Simulation summary

We ran r²SCAN on a Co₂Ni₃Cu(101) slab (P4/mmm) (CoNi termination above NiCu) and found that its moment within spheres of topmost atoms (Co) is 2.09 μB and its moment within spheres of topmost atoms (Ni) is 0.78 μB.